Computed values

Crystal, Symmetry, Functional, Harmonic mean of the directional hole effective masses [m0]
trigonal GeZr2O6, P-3m1, DFT-PBE, 1.013